First-principles data

compound, symmetry, functional, remark, formation enthalpy [eV/atom]
Nb2CN, C2/m, PET-OMat-S (machine-learned potential), -, -0.75
Fe2Ni3, C2/m, PET-OMat-S (machine-learned potential), -, -0.02
As1 Br3 Cl2 Mg4, P-62m, PBEsol, -, -1.35
B1 C1 Nb3, Pmc21, SCAN, doubtful: it includes the strain energy of another functional's geometry, -0.48